Simulation summary

- NV⁻ center in 3C-SiC with one side and one back C atom under (+2, +2, 0)% strain: PBE spin-spin tensor D 1893 MHz, rhombic zero-field splitting 868 MHz
- negatively charged NV center in diamond with back-site silicon: PBE spin-spin tensor D 2752 MHz, rhombic zero-field splitting 93.0 MHz
- neutral VV center in 3C-SiC with a back Sn atom under (−0.2, −0.2, −0.2)% strain: PBE (216 sites) D 955.9 MHz, ¹³C isotropic hyperfine constant a at the C1 site 80.4 MHz, dipolar coupling constant b for ¹³C on site C1 19.1 MHz